DFT results

Q: What does a calculation of effective masses (r2SCAN on HSE06's structure, without spin-orbit coupling) give for AgZnGaTe₃ (space group C222₁)?
A: The distance from the holes' edge to the other spin's is 0.00 eV.

Task: estimate the a calculation of effective masses (r2SCAN on HSE06's structure, without spin-orbit coupling) result for chalcopyrite CuBSe2 (space group I-42d).
Answer: distance from the holes' edge to the other spin's 0.00 eV

Task: estimate the a calculation of effective masses (r2SCAN on HSE06's structure, without spin-orbit coupling) result for chalcopyrite BeGeP₂.
Answer: distance from the holes' edge to the other spin's 0.00 eV

Q: What does a calculation of effective masses (r2SCAN on HSE06's structure, without spin-orbit coupling) give for Zn₄Ta₂O₉ (space group P3̄c1)?
A: The distance from the holes' edge to the other spin's is 0.00 eV.